We ran r2SCAN meta-GGA on In4GaP3As2 (space group Imm2) and found that its enthalpy of formation is -0.38 eV per atom.